Calculated properties

Within DFT (PBEsol), the band of the O-H stretch of hydrogen-bonded OH bonded to Si (one mode per cell) at the reacting site before the step Zr-O-H* + Hf(NMe2)4 → Zr-O-Hf(NMe2)3* + HNMe2 (earlier: ZrCl4 binds at O-H and loses Cl as HCl, then H2O replaces the grafted group's Cl with OH, releasing HCl (three times)) on α-cristobalite SiO2(101) with a single-silanol density of 4.9 nm⁻² (1.6 nm² surface cell) is found to have a bond length averaged over the stretching bonds of 1.002 angstrom.